| Formula | Symmetry | Theory | Result |
|---|---|---|---|
| HfTiC | No. 156 | r²SCAN | Hf 5d partial density of states at the Fermi level per eV per Hf atom 0.64; Ti 3d partial density of states at the Fermi level per eV per Ti atom 0.79; C 2p partial density of states at the Fermi level per eV per C atom 0.11 |
| HfNb2Si2 | P4/mbm | r²SCAN | Hf 5d partial density of states at the Fermi level per eV per Hf atom 0.28; Nb 4d partial density of states at the Fermi level per eV per Nb atom 0.31; Si 3p partial density of states at the Fermi level per eV per Si atom 0.044 |
| Heusler TbAu2In | - | r²SCAN | Tb 5d partial density of states at the Fermi level per eV per Tb atom 0.65; Au 5d partial density of states at the Fermi level per eV per Au atom 0.083; In 5s partial density of states at the Fermi level per eV per In atom 0.033; In 5p partial density of states at the Fermi level per eV per In atom 0.45 |
| SrCu4Sb2 | P42/mnm | r²SCAN | Sr 4d partial density of states at the Fermi level per eV per Sr atom 0.19; Cu 3d partial density of states at the Fermi level per eV per Cu atom 0.10; Sb 5s partial density of states at the Fermi level per eV per Sb atom 0.052; Sb 5p partial density of states at the Fermi level per eV per Sb atom 0.33 |